1. AlN, Sc–S defect pair (Sc_Al–S_N), in its lowest form at each charge: DD-r2SCAN (remark: not checked against measurements) relaxation volume ΔV_rel of the +1 charge state, Fermi energy at the valence band edge 18.7 Å³, relaxation volume in charge state +1 with the Fermi level at the conduction band minimum 25.7 Å³, dΔE_f/dε for (001) in-plane biaxial strain (positive in tension), q = +1, εF = 0 at the VBM -388 meV/%, strain derivative of the defect formation energy under uniaxial tension along [100], charge state +1, Fermi level at the VBM -138 meV/%
2. AlAs, vacancy–Be defect pair (V_As–Be_Al), in its lowest form at each charge: r²SCAN (remark: not checked against measurements) relaxation volume ΔV_rel of the 0 charge state -21.3 Å³, rate of change of formation energy with (001) in-plane biaxial tensile strain at charge 0 106 meV/%, rate of change of the formation energy with uniaxial-stress tensile strain along [110], q = 0, lowest value over orientations 19 meV/%, dE_f/dε for uniaxial stress ∥ [110] (ε > 0 in tension, q = 0, max. over orientations) 85 meV/%